- rutile-type TiO₂ with 2 substitutional Ga on the Ti sublattice and 1 vacancy on the O sublattice per 8-formula-unit cell, lowest-energy ordering identified, epitaxial (001) film strained biaxially by +2%, P1, parent rutile axes with a ≤ b: DFT (PBEsol) (remark: the same calculation in PBEsol on the r2SCAN+rVV10 structure missed its lab check) optical permittivity along a 5.70, optical permittivity along b 5.86, optical permittivity along c 6.82
- gas-phase DI channel e⁻ + CH₃CHF → 2e⁻ + CH₃CF⁺ + H, parent molecule: 1-fluoroethyl radical: PBE0-D3(BJ)//ωB97X-D3(BJ) (remark: not checked against measurements) thermochemical threshold energy at 0 K 12.61 eV
- bare (0001)-oriented ruthenium surface, ordered monolayer of the thiol C12H10S (R-SH → RS* + ½ H2, R = biphenyl-4-yl): BEEF-vdW on rev-vdW-DF2 geometries (remark: this kind of calculation missed its lab check) packing density with the lowest energy per molecule (out of 3.17, 3.97 and 4.54) 3.97 molecules/nm²
- thermal NiSi ALD on NiSi(111) (Ni/Si termination) with the amidinate precursor Ni(Me-amd)2 dosed before the co-reactant SiH₂Cl₂, doses: 10 Pa for 2 s then 100 Pa for 10 s, with 5 s purges, Me-amd: N,N'-dimethylacetamidinate: a mean-field microkinetic model on r²SCAN+rVV10//rev-vdW-DF2 (worse than guessing on published processes) (remark: this model missed its lab check; growth from the precursor alone may be false; the precursor already loosens a ligand as it lands; the model has no sink for the precursor's carbon, so any that stays limits growth; unlimited, CVD-like growth from an endless supply of gas, off the film's composition, with solid C favoured) net Ni growth per cycle (200 °C) 7.1 atoms/nm², net Si growth per cycle (200 °C) 0.018 atoms/nm², net Ni growth per cycle (300 °C) 450 atoms/nm², net Si growth per cycle (300 °C) 0.00 atoms/nm², net Ni growth per cycle (400 °C) 450 atoms/nm², net Si growth per cycle (400 °C) 0.00 atoms/nm²